{"compound": "Mg5Se2STe2", "space_group": "Cm", "method": "revTPSS", "remark": "doubtful: it includes the strain energy of another functional's geometry", "energy of mixing ΔE_mix (reference states: Mg5Se3Te2 and Mg5S3Te2, both in space group Imm2) [meV per atom]": 1.513}